Computed values

crystal & symmetry & functional & theoretical E$_{gap}$ [eV] \\
\hline
RbLi5O6 & Imm2 & HSE06 & 4.3 \\